DFT results

CrFe₁₂Ge₃ (Pm3̄m) | DFT-r2SCAN | formation energy per atom: 0.03 eV atom⁻¹
Ni₇AlSi₂ (I4/mmm) | DFT-r2SCAN | formation energy per atom: -0.41 eV atom⁻¹
La5Au3 (C2/m) | DFT-r2SCAN | formation energy per atom: -0.65 eV atom⁻¹
BaCuPo₂O₇ (Ama2) | DFT-r2SCAN | formation energy per atom: -1.31 eV atom⁻¹
KCoCdH₆ (P312) | DFT-r2SCAN | formation energy per atom: -0.12 eV atom⁻¹
Co₂CrIn (Fm3̄m) | DFT-r2SCAN | formation energy per atom: 0.20 eV atom⁻¹
Nb₁₂AuGa₃ (Pmmm) | DFT-r2SCAN | formation energy per atom: -0.21 eV atom⁻¹
ZrMn4Ge6 (Fmm2) | DFT-r2SCAN | formation energy per atom: -0.04 eV atom⁻¹
BaRh4As2 (P42/mnm) | DFT-r2SCAN | formation energy per atom: -0.56 eV atom⁻¹
Nb3WS6 (P6322) | DFT-r2SCAN | formation energy per atom: -1.12 eV atom⁻¹
CsCe₂AgSe₄ (Cmcm) | r²SCAN+rVV10 | formation energy per atom: -1.75 eV atom⁻¹
PbCu₂MnCl₆ (R3̄) | r²SCAN+U | formation energy per atom: -1.09 eV atom⁻¹
Rb₂KBi₂ (C2/c) | r²SCAN+rVV10 | formation energy per atom: -0.46 eV atom⁻¹
Na₂BiAuCl₆ (P1) | r²SCAN+rVV10 | formation energy per atom: -1.37 eV atom⁻¹
K₂LaBr₅ (Pnma) | r²SCAN+rVV10 | formation energy per atom: -2.18 eV atom⁻¹
LiCa₂Pt₄Ge₃ (P4̄m2) | DFT-r2SCAN | formation energy per atom: -0.87 eV atom⁻¹
Ti₃Co₂Al (P4/mmm) | DFT-r2SCAN | formation energy per atom: -0.39 eV atom⁻¹
BiCuPdS3 (P212121) | DFT-r2SCAN | formation energy per atom: -0.44 eV atom⁻¹
Zr₂Fe₃Co (P6₃/mmc) | DFT-r2SCAN | formation energy per atom: -0.21 eV atom⁻¹
K₄PbU₃O₁₂ (Im3̄m) | DFT-r2SCAN | formation energy per atom: -2.81 eV atom⁻¹
LuCmSe₃ (Cmcm) | r²SCAN+rVV10 | formation energy per atom: -2.08 eV atom⁻¹
K2CuBr4 (P4/mmm) | r²SCAN+rVV10 | formation energy per atom: -1.29 eV atom⁻¹
Ta₄WGeB₂ (I4/mcm) | DFT-r2SCAN | formation energy per atom: -0.66 eV atom⁻¹
C₁₃H₈N₂O₅ (P1̄) | r²SCAN+rVV10 | formation energy per atom: -0.10 eV atom⁻¹
Ti₄NbGa₃ (I4/mmm) | DFT-r2SCAN | formation energy per atom: -0.45 eV atom⁻¹
Ag₁₂Zn₂Ga₅ (C2/m) | DFT-r2SCAN | formation energy per atom: 0.04 eV atom⁻¹
KLiMgS₂ (C2/m) | DFT-r2SCAN | formation energy per atom: -1.55 eV atom⁻¹
Rb₃TcF₈ (P6₃mc) | DFT-r2SCAN | formation energy per atom: -2.75 eV atom⁻¹
Cu2CdSiTe2S2 (Fmm2) | DFT-r2SCAN | formation energy per atom: -0.38 eV atom⁻¹
C₆H₆N₄O₄ (Cc) | r²SCAN+rVV10 | formation energy per atom: -0.10 eV atom⁻¹
ZrTi2Se4 (C2/m) | DFT-r2SCAN | formation energy per atom: -1.40 eV atom⁻¹
Pr₂Rh₃Ge₅ (Ibam) | DFT-r2SCAN | formation energy per atom: -0.86 eV atom⁻¹